Within r²SCAN on HSE06 geometries, N on O's site in MgO (space group Fm-3m) (charge +2, spin 1/2, about C2v symmetry, nucleus: Mg with 5 O at 1.93 to 2.16 Å and 1 N at 1.98 Å, 1.98 Å from the atom with the most spin, mean of 2 alike) (remark: this charge is never the stable one) is found to have an e²qQ/h for ²⁵Mg of 11.3 MHz and a local spin population from Voronoi analysis of -0.004 electrons.
Within PBEsol ΔSCF on r²SCAN+rVV10 geometries, a C atom (in C4H10AlO; bonded to 3 H and Al) of reacted AlMe2(OiPr) (split into C4H10AlClO (with Cl from the slab, with no bond to the surface) and CH3 (on Si)) on chlorine-passivated Si(100)-2×1 surface with a single Cl on every dimer atom (surface coverage 0.85 nm⁻²) (remark: not checked against measurements; other products may be lower) is found to have a ΔBE(C 1s) vs. C bonded to 3 H and Al in AlMe2(OiPr)(g) of -0.57 eV.
A Zn atom (bonded to 4 O; 3.61 Å from the defect) at interstitial H (charge +1; as a hydroxyl; nearest metals In at 2.6 Å, In at 2.6 Å, In at 2.7 Å, Ga at 2.8 Å and Ga at 2.8 Å) in a-InGaZnO4 (low density, 5.53 g/cc) was studied in r2SCAN (remark: not checked against measurements; a learned potential made the glass; includes a lasting rearrangement of the glass; without the cell's charged background, about 0.2 eV higher per unit of positive charge; with the core hole its sign may differ), where its Zn 1s XPS binding energy shift (initial-state approximation) referenced to the mean of all Zn sites in the defect-free film equals 0.20 eV and its initial-state Zn 1s core-level binding energy shift relative to the same atom in the defect-free structure equals -0.06 eV.
a pair of neutral Co and Pb atoms in vacuum (most stable electronic state found within the spin-unrestricted approach) was studied in scalar-relativistic r²SCAN, where its mean-square total spin ⟨S²⟩ at a distance of 1.4 Å equals 0.90, its mean-square total spin ⟨S²⟩ at a distance of 1.5 Å equals 0.82, its mean-square total spin ⟨S²⟩ at a distance of 1.6 Å equals 0.75, its mean-square total spin ⟨S²⟩ at a distance of 1.8 Å equals 1.14, its mean-square total spin ⟨S²⟩ at a distance of 2 Å equals 1.43 and its mean-square total spin ⟨S²⟩ at a distance of 2.2 Å equals 1.71.
Within transition-state theory on r²SCAN-D4//PBE0-D3(BJ), the gas-phase reaction AsEt3 → AsHEt2 + C2H4 (remark: not checked against measurements) is found to have a log10 of the HPL rate constant k∞ in s⁻¹ at 200 °C of -13.7, a log10 of the HPL rate constant k∞ in s⁻¹ at 300 °C of -8.9 and a log10 of the HPL rate constant k∞ in s⁻¹ at 400 °C of -5.5.
an isolated pair of neutral La and Hf atoms (lowest electronic state found) was studied in scalar-relativistic r²SCAN, where its highest occupied orbital eigenvalue ε_H at 1.5 Å equals -2.68 eV, its highest occupied orbital eigenvalue ε_H at 1.6 Å equals -2.78 eV, its highest occupied orbital eigenvalue ε_H at 1.8 Å equals -2.87 eV, its highest occupied orbital eigenvalue ε_H at 2 Å equals -2.59 eV, its highest occupied orbital eigenvalue ε_H at 2.2 Å equals -2.95 eV and its highest occupied orbital eigenvalue ε_H at 2.4 Å equals -2.96 eV.
The reaction N-H* + N-Hf(NEtMe)3* → (N)2Hf(NEtMe)2* + HNEtMe (later ligand exchange; following N-H* + Hf(NEtMe)4 → N-Hf(NEtMe)3* + HNEtMe; the grafted Hf is bonded to one NH and one NH2 of the surface) on β-Si3N4(0001) surface with 6.0 NH2/nm² and 6.0 NH/nm² (surface supercell of 1.50 nm²) was studied in ωB97M-V//r²SCAN+rVV10 (remark: r2SCAN+rVV10 missed its lab check on barriers), where its forward activation energy equals 0.70 eV and its reverse barrier from the adsorbed products equals 0.80 eV.
Within scalar-relativistic r²SCAN, a pair of neutral Mg and Kr atoms in vacuum (lab energies for Mg on stationary Kr, classical scattering off the repulsive wall of the lowest electronic state found) (remark: not checked against measurements) is found to have a nuclear stopping cross-section ε_n at an incident energy of 129 eV of 162 eV Å², a nuclear stopping cross-section ε_n at an incident energy of 387 eV of 263 eV Å², a nuclear stopping cross-section ε_n at an incident energy of 1290 eV of 430 eV Å² and a nuclear stopping cross-section ε_n at an incident energy of 3870 eV of 584 eV Å².
the Σ29 (423)[11-2] symmetric tilt grain boundary in bcc Ta was studied in r2SCAN, where its largest interstitial void radius, measured to the nearest nucleus equals 2.14 Å.
B on Ga's site next to a vacancy of Ga in wurtzite GaN (space group P63mc) (charge -1, spin 1, about C1 symmetry, nucleus: Ga with 4 N at 1.93 to 1.99 Å, 1.99 Å from the atom with the most spin) was studied in PBEsol on HSE06 geometries (remark: the isotropic part lacks core polarization), where its Fermi contact term for ⁶⁹Ga equals -41.3 MHz and its dipolar hyperfine coupling T(⁶⁹Ga) (A∥ = A_iso + 2T) equals -0.58 MHz.
the loss of CF3 from Al(CF3)Cl to give AlCl in the gas phase was studied in CCSD(T)//ωB97X-D3(BJ) (remark: not checked against measurements), where its ΔE_diss(0 K) equals 1.26 eV.
An arsenic-site vacancy in cubic gallium monoarsenide (charge 0, spin 1/2, about Cs symmetry, nucleus: As with 4 Ga at 2.45 to 2.46 Å, 6.28 Å from the atom with the most spin, mean of 2 alike) was studied in HSE06 (remark: this charge is never the stable one; the isotropic part lacks core polarization; in a test radical the isotropic part was over 25% off the all-electron value), where its ⁷⁵As principal hyperfine coupling constant of smallest magnitude equals 51.8 MHz, its ⁷⁵As hyperfine principal component A_2 (ordered by magnitude) equals 53.0 MHz and its largest-magnitude principal value of the ⁷⁵As hyperfine tensor equals 67.2 MHz.
Within transition-state theory on r²SCAN+rVV10, bis(ethylcyclopentadienyl)ruthenium adsorbed on a full inhibitor layer of benzenethiol (bound by PhSH → C6H5S* + ½ H2; 5.4 per nm²), less one molecule per cell, on bare Cu(111) slab (cell footprint 1.48 nm², gas pressure set to 10 Pa) (remark: not checked against measurements; with estimated vibrations) is found to have a common logarithm of the fraction of sites occupied by the intact molecule at equilibrium at 250 °C, disregarding reactions of -9.3.
H2 adsorbed on Rh(111) precovered with 1.3 acac per nm² (1.57 nm² cell, acac: acetylacetonate) was studied in optB88-vdW//rev-vdW-DF2 (remark: the same calculation in rev-vdW-DF2 missed its lab check on clean surfaces; it may split as it lands; the clean surface's cell may differ in width), where its weakening of adsorption relative to the clean surface (positive if weaker) equals 0.01 eV.
Within LDA, Sr-substituted polar orthorhombic HfO2 with Sr on 3.12% of cation sites and 1.56% of the O sites vacant to compensate it ((111) film, +2% biaxial strain, Hf31SrO63 SQS cell, homogeneous polarization switching via Pbcm with O crossing the cation planes) (remark: the same calculation in r2SCAN+rVV10 missed its lab check; real films switch at far lower fields) is found to have an intrinsic coercive field from max. dE/dP along the path, forward switching of 21.7 MV/cm and an intrinsic coercive field for backward switching, from the steepest slope of the energy path of 19.2 MV/cm.
Within PBE0-D3(BJ) on r²SCAN+rVV10 geometries, one He atom in amorphous sp²-BN (bottleneck site of one supercell, within a ring formed by 8 B and 8 N atoms, centred 2.03 Å from the closest atom of the undistorted network, shortest contact He···B = 2.17 Å) (remark: not checked against measurements; the glass is a bond-switching model) is found to have an E_TS − E_gas for permeation (TS: highest point of the easiest path through the glass, gas: free-gas reference state) of 0.37 eV and a migration barrier from the lowest-energy site to the highest saddle point on the most favorable path through the glass of 0.38 eV.
Within ωB97M-V//PBE0-D3(BJ), the gas-phase reaction CH3CH(CH3)NHCCH → CH3CHCH2 + CHCNH2 (remark: not checked against measurements) is found to have a molar reaction enthalpy at 298 K of 79.2 kJ/mol.
an N dangling bond (backed by two Si and one Al) near the interface of Si3N4 on the polar faces of Al0.25Ga0.75N (1.2 Å into the amorphous Si3N4 from interface 1, the metal face, (0001), of Al0.25Ga0.75N against Si3N4, total charge 0, reaction: N-H + H′2 → N-H′ + HH′) was studied in r2SCAN (remark: one path at one site in one model; an end point may not be fully relaxed; the path dips below its end; not checked against measurements), where its reaction energy (negative = exothermic) equals 0.00 eV.
Within rev-vdW-DF2, SiCl4 adsorbed on Ru/Si-terminated CsCl-type RuSi(110) (remark: this method missed its lab check on binding energies) is found to have a Gibbs adsorption energy within the harmonic approximation at 200 °C and 10 Pa of 0.75 eV, a Gibbs adsorption energy within the harmonic approximation at 300 °C and 10 Pa of 0.98 eV and a Gibbs adsorption energy within the harmonic approximation at 400 °C and 10 Pa of 1.21 eV.
Within B2GP-PLYP-D3(BJ)//ωB97X-D3(BJ), the electron-attachment-induced cleavage of vapor-phase AlFBr2 into neutral AlFBr and the atomic bromine anion (remark: not checked against measurements) is found to have a minimum energy thermochemically required for the reaction at 0 K of 0.95 eV.
Within transition-state theory on rev-vdW-DF2//r²SCAN+rVV10, the reaction O-[C3H9Si]* + MoO2Cl2 → O-MoOCl2(O[C3H9Si])* at a full inhibitor layer of hexamethyldisilazane (bound by SiMe3(NHSiMe3) + H* → SiC3H9* + SiC3H11N; 2.7 per nm²) on amorphous Al2O3 film surface with an areal OH density of 7.2/nm² (cell footprint 1.11 nm², gas pressure set to 10 Pa) (remark: not checked against measurements; one patch of a glass that a learned potential made; the product can fall back, so it assumes a further step that takes 1 s; the slab has a lower form; with estimated vibrations) is found to have a log10 of the net turnover frequency in s⁻¹ at 250 °C, neglecting competing reactions of -11.3, a log10 of the net turnover frequency in s⁻¹ at 400 °C, neglecting competing reactions of -11.7 and a log10 of the net turnover frequency in s⁻¹ at 550 °C, neglecting competing reactions of -12.0.
Within PBEsol + a Boltzmann size-effect model, NiAs-type PtBi (space group P63/mmc) (averaged over orientations, single crystal with fully diffuse surfaces) (remark: not checked against measurements; its bulk resistivity comes from a calculation that missed its lab check) is found to have a 295 K resistivity of a square nanowire, 5 nm × 5 nm cross-section of 30.9 micro-ohm cm, a 295 K resistivity of a square nanowire, 10 nm × 10 nm cross-section of 20.8 micro-ohm cm, a 295 K resistivity of a square nanowire, 20 nm × 20 nm cross-section of 15.7 micro-ohm cm and a 295 K resistivity of a square nanowire, 50 nm × 50 nm cross-section of 12.8 micro-ohm cm.
The initial uptake of tricarbonyl(2,3-dimethylbutadiene)ruthenium after the inhibitor butanethiol (100 Pa; a layer with a one-molecule gap in each cell wherever it stays) on uncovered TiN(100) vs. amorphous Si3N4 functionalized with NH2 at 4.3/nm² and NH at 4.3/nm² (at 10 Pa precursor) was studied in transition-state theory on r²SCAN+rVV10 (no better than guessing on published processes) (remark: this method missed its lab check on sticking probabilities; first steps on ideal surfaces, not a film's selectivity; one patch of a glass that a learned potential made; the slab has a lower form; this approach missed its lab check on selectivity; uptake on TiN(100) is rough), where its base-10 logarithm of the TiN(100)-to-Si3N4 uptake rate ratio at 150 °C equals -17.2, its base-10 logarithm of the TiN(100)-to-Si3N4 uptake rate ratio at 250 °C equals -14.5 and its base-10 logarithm of the TiN(100)-to-Si3N4 uptake rate ratio at 350 °C equals -12.7.
Within r²SCAN + harmonic transition-state theory, an added oxygen atom in amorphous Ta36Si14N50 (neglecting quantum-mechanical tunneling, mean for the set of cells) (remark: not checked against measurements; one hop may have a higher saddle; the chain of hops may not join up in DFT; the glass itself settled at a site, which makes this unsure; a cell of the glass isn't fully settled; leaves out a cell with no converged saddle; for H in metallic glasses such barriers are mostly above the measured ones; a learned potential made the glass; may be off by several orders of magnitude) is found to have a log10 of the diffusion coefficient in m²/s at 25 °C of -51.5, a log10 of the diffusion coefficient in m²/s at 100 °C of -42.5 and a log10 of the diffusion coefficient in m²/s at 400 °C of -26.5.